Computed values

crystal & space group & system & functional & remark & result \\
\hline
6-layer stack of BN in Ab Bc Ca Bc Ca Ab stacking & - & stacking order: bottom → top, anions: uppercase & DFT-LDA & not checked against measurements & in-plane lattice parameter a constrained to the monolayer value 2.489 Å; electrostatic potential difference (vacuum above minus vacuum below) 446.1 mV; 2D polarization P_z (+z upward, normal to the layers) 3.95 pC/m \\
bond scission in WO₂Cl₂* giving WOCl₂* + O* on Si-terminated tetragonal WSi₂(112) after adsorption of an additional 14.5 Si atoms nm⁻² & - & A = 1.24 nm² & harmonic transition-state theory on r2SCAN+rVV10//rev-vdW-DF2 & the same calculation in rev-vdW-DF2 missed its lab check on clean surfaces' barriers; the saddle has no imaginary mode on a rigid slab; the search may have missed a lower arrangement of the layer; the saddle is mainly another motion than the bond's breaking; may be too fast, as any rise to the separated fragments isn't counted & log10 of the reactive sticking coefficient at 300 °C 0.0 \\
monoclinic ZrO2 & P21/c & C on O's site next to Ga on Zr's site, charge +2, spin 1/2, on the O site with 3 Zr at a mean 2.09 Å, about C1 symmetry, nucleus: C with 2 O at 1.34 Å, 1 Ga at 1.90 Å and 1 Zr at 2.68 Å, part of the defect and with the most spin & HSE06 hybrid DFT & - & A(¹³C) principal value (smallest in magnitude) 4.84 MHz; intermediate-magnitude principal value of the ¹³C hyperfine tensor 6.99 MHz; A(¹³C) principal value (largest in magnitude) 143 MHz; core contribution to A_iso(¹³C) -50.7 MHz \\
the reaction RhCl2* → RhCl* + Cl* on Al/Rh-terminated RhAl(110) precovered with 4.9 I per nm² & - & 1.01 nm² cell & harmonic transition-state theory on RPBE//rev-vdW-DF2 & the saddle has no imaginary mode on a rigid slab & log10(k_1/s⁻¹), forward step, T = 200 °C 10.1; log10(k_1/s⁻¹), forward step, T = 300 °C 10.6; log10(k_1/s⁻¹), forward step, T = 400 °C 11.0; log10 k_b (s⁻¹ per site, unit coverages) at 300 °C 6.3 \\
calcium- and silicon-codoped wurtzite Al₀.₆₇Sc₀.₃₃N, with 2.08% and 2.08% of cation sites occupied, respectively & - & cell relaxed to zero stress, single Al₃₀Sc₁₆SiCaN₄₈ SQS, all units switched together via the layered hexagonal phase & DFT-LDA & the same calculation in r2SCAN+rVV10 missed its lab check; real films switch at far lower fields & ideal coercive field from the steepest point of the switching energy profile, forward 9.0 MV/cm; E_c (intrinsic, max. path slope, backward) 8.7 MV/cm \\
aqueous conversion of [Mn(C2H5O7P2)(H2O)4]⁻ (octahedral, sextet, ligand bound by 2 phosphoryl O, protonated at alcohol O and phosphoryl O) to [Mn(C2H5O7P2)(H2O)3]⁻ (octahedral, sextet, ligand bound by 3 phosphoryl O, protonated at alcohol O and phosphoryl O) & - & balanced by liquid water; ligand, in any protonation state: 1-hydroxyethane-1,1-diphosphonate & PBE0-D3(BJ)/SMD//B3LYP-D4 with no outer waters & not checked against measurements & standard Gibbs free energy change at 25 °C 1.1 kJ mol⁻¹ \\
polar orthorhombic (Pca21) ZrO₂ with Zn on 3.12% of the cation sites and Mo on 3.12% of the cation sites & - & mechanically free, single SQS configuration Zr₃₀ZnMoO₆₄, uniform polarization flip, spacer layers turn polar and polar layers turn into spacers & DFT (PBEsol) & the same calculation in r2SCAN+rVV10 missed its lab check; another path to the same state is lower; real films switch at far lower fields & ideal coercive field from the steepest point of the switching energy profile, forward 11.9 MV/cm; E_c (intrinsic, max. path slope, backward) 12.2 MV/cm \\
H interstitial defect in amorphous InGaZnO₄, cooling rate = 270 K/ps & - & - & DD-PBE0 & a learned potential made the glass; the activation energy is too high, to judge by measurements & spread (σ) between samples of the long-range migration energy barrier from the most stable site, charge +1 0.23 eV \\
adsorbate-free Si(001)-(2 × 1) & - & reaction SiHCl3(g) → SiCl3* + H* (dissociative adsorption) at facing atoms of two dimer rows (bare Si and bare Si), simulation cell of area 2.36 nm² & RPBE//r2SCAN+rVV10 & r2SCAN+rVV10 missed its lab check on barriers; a bare dimer is flat rather than buckled in some state; a spin crossing wasn't calculated & barrier height ΔE‡ referenced to the adsorbed reactant state 1.14 eV; energy of the activated complex with the isolated reactants taken as zero 1.33 eV; E_a (reverse) 2.38 eV; effective activation barrier E_eff (maximum height of any state above any preceding state) 1.33 eV \\
SiH₃CH₃(a) → SiH₂CH₃(a) + H(a) on Si-terminated Mo₃Si(110) predosed to a coverage of 7.4 Br atoms/nm² & - & A = 1.35 nm² & r2SCAN+rVV10//rev-vdW-DF2 & not checked against measurements & reaction energy with each species adsorbed separately 0.18 eV \\
amorphous Ga-Zn mixed oxide with a molar Ga-to-Zn ratio of 1:1 & - & O atom (bonded to 1 Ga and 3 Zn at 1.85 to 2.29 Å), defect-free, melt-quenched sample 5 & r2SCAN meta-GGA & such values missed their lab check; a learned potential made the glass & nuclear quadrupole coupling constant C_Q of ¹⁷O -3.37 MHz; quadrupolar asymmetry 0.83 \\
amorphous phase of In-Ga-Zn-O with 1:1:4 cation stoichiometry & - & Zn atom (neighbours O at 1.97, 2.01 and 2.01 Å; H at 1.65 Å; nearest metal Zn at 2.57 Å; 1.65 Å from the defect) at an O vacancy holding one H (charge +1; as H on metal; the missing O was bonded to 1 In and 2 Zn; nearest metals Zn at 1.7 Å, Zn at 1.7 Å, Zn at 2.8 Å, In at 3.0 Å and In at 3.3 Å) & HSE06 ΔSCF on r2SCAN geometries & not checked against measurements; a learned potential made the glass; includes a lasting rearrangement of the glass; without the cell's charged background, about 0.2 eV higher per unit of positive charge & Zn 2p core-level binding energy shift relative to the Zn average in the defect-free film 0.22 eV \\